## clean RuAl(110), C atom (bonded to 3 F and C) of intact adsorbed CF3COOH, surface concentration Γ = 1.00 nm⁻²
r2SCAN on r2SCAN+rVV10 geometries results
ground-state Bader charge of C: 1.85 e
q_Bader(C) with the core hole (hole charge included): 0.85 e
change in adsorbate Bader electron population from the ground state to the core-hole state (overestimates electron transfer): 0.59

## gas-phase reaction PbBr3 → PbBr2 + Br
a collision-limit estimate on r2SCAN-D4//PBE0-D3(BJ) results
remark: not checked against measurements
upper bound on log10(k∞/s⁻¹) at 200 °C: 4.9
upper bound on log10(k∞/s⁻¹) at 300 °C: 6.9
upper bound on log10(k∞/s⁻¹) at 400 °C: 8.3

## gaseous TiCpBr3⁺, doublet, cation of: tribromo(cyclopentadienyl)titanium
ωB97X-D3(BJ) results
least positive Hirshfeld spin population of any bromine atom: 0.01
maximum Hirshfeld atomic spin population for Br: 0.50

## Ge–N bond scission in Ge(OH)3-NH2 (oxidized Ge nitride surface cluster) by aqueous H2O2 with retention of the O–O bond, 3 additional explicit H₂O, etchant at 1 mol L⁻¹, associative reaction path
ωB97M-V/SMD//B3LYP-D4 results
remark: this method missed its lab check
electronic energy ΔE of the third reaction intermediate (adduct) measured from the separated reactants: -63.1 kJ mol⁻¹
ΔE_elec of TS4 (Ge–O cleavage) vs. separated reactants: -51.1 kJ mol⁻¹
electronic energy of INT4 (adduct) relative to the separated reactants: -85.9 kJ mol⁻¹
relative electronic energy of the Ge–N bond-breaking transition state TS5 (separated reactants as zero): -38.9 kJ mol⁻¹
electronic energy of the product complex relative to the isolated reactants: -77.3 kJ mol⁻¹